Calculated properties

the complex of MoF4I with AlFI2 formed when MoF5 and AlI3 exchange ligands in the gas phase (S = 1/2) was studied in PW6B95-D3(BJ)//ωB97X-D3(BJ) (remark: not checked against measurements), where its enthalpy change from the free reactants at 298 K equals -193.3 kJ mol⁻¹.
Within r2SCAN, a Zn atom (bonded to 4 O; 3.41 Å from the defect) at an O vacancy holding one H (charge -1; as H on metal; the missing O was bonded to 1 In and 2 Zn; nearest metals Zn at 1.9 Å, Zn at 2.0 Å, In at 2.4 Å, In at 2.7 Å and Zn at 2.8 Å) in amorphous In-Ga-Zn oxide (In:Ga:Zn = 5:1:6) (remark: such values missed their lab check; a learned potential made the glass; metals trap two of the electrons, and in HSE06 such forms are almost never as stable as charge +1) is found to have a ⁶⁷Zn quadrupolar coupling constant C_Q of 21.4 MHz and a quadrupolar asymmetry parameter η_Q of 0.31.
An O atom (bonded to 1 In and 3 Zn at 1.93 to 2.14 Å) in amorphous InGaZnO_x (In/Ga/Zn molar ratio 1/1/2) (quenched structure 7, no defects) was studied in HSE06 on r2SCAN geometries (remark: such values missed their lab check; a learned potential made the glass), where its ¹⁷O C_Q equals 3.29 MHz.
the reaction ScCp3(g) + 9/2 SiH2I2(g) → ScSi(s) + 7/2 SiI2(g) + 15/2 C2H2(g) + 9/2 H2(g) + 2 I(g) was studied in rev-vdW-DF2 (remark: this method missed its lab check, putting depositions too far uphill), where its electronic energy change of the reaction, ΔE equals 25.11 eV, its Gibbs free energy change at 200 °C for gaseous reactants and products each at 1 bar equals 15.65 eV, its Gibbs free energy change at 300 °C for gaseous reactants and products each at 1 bar equals 13.88 eV and its Gibbs free energy change at 400 °C for gaseous reactants and products each at 1 bar equals 12.10 eV.
Within r2SCAN, diffusion of the interstitial O along the coincidence interface of Al3Sc(111) with N-terminated wurtzite AlN(000-1) (4:13 surface unit cells, twist angle 13.9°, in-plane strain in AlN of 3.2% and 3.2%) (remark: this method missed its lab check; an idealized interface) is found to have an energy barrier to migration along [10-1] of 1.09 eV, an energy barrier to migration along [-12-1] of 1.09 eV, a migration barrier along the easiest direction, referenced to bulk of 0.50 eV and a migration barrier in the easiest direction minus the bulk's, plus the segregation energy of -1.40 eV.
Within PBEsol ΔSCF on r2SCAN+rVV10 geometries, a surface Zn atom (bonded to 3 O, and to O of the adsorbate; 1.3 Å below the adsorbate-free surface's top heavy atom) beside intact adsorbed CO on (0001)-oriented wurtzite-phase ZnO, surface-hydroxylated to 5.6 bridging OH groups/nm² (coverage = 0.92/nm2) (remark: the slab has an unscreened polarization field; the slab's own field lowers the top's lines by roughly 0.2 eV against the substrate's; its calibration, in a metal, may not carry over; a bond of the surface opens) is found to have a binding energy E_b of the zinc 2p3/2 level with respect to the vacuum level of the surface without adsorbates (calibrated to one measured line) of 1024.49 eV.
Within HSE06, W on Hf's site next to a vacancy of O in monoclinic HfO2 in P21/c (charge +2, spin 1, on the O site with 3 Hf at a mean 2.08 Å, about C1 symmetry, nucleus: W with 6 O at 1.93 to 2.23 Å, part of the defect and with the most spin) is found to have a Voronoi spin population of the atom of 1.388 electrons, a N_s↑ − N_s↓ in the atom's PAW sphere of 0.115 electrons, a p contribution to the site's PAW-sphere spin magnetisation of 0.007 electrons, a d-projected spin magnetization within the atom's PAW sphere of 1.255 electrons and a f component of the site's PAW-sphere spin magnetisation of 0.001 electrons.
Within PBEsol, polar orthorhombic (Pca21) Hf0.5Zr0.5O2 with Y on 6.25% of the cation sites and Ta on 6.25% of the cation sites ((001) film at -2% biaxial strain, one quasi-random Hf14Zr14Y2Ta2O64 cell, uniform polarization reversal through the tetragonal structure) (remark: not checked against measurements) is found to have a switching barrier E_b of 49.5 meV per formula unit, an end-point energy difference of the switching path (final minus initial) at fixed dopant arrangement of -4.2 meV per formula unit and a ferroelectric polarization P_s along c, half of the total reversal 2P_s of 59.5 μC/cm².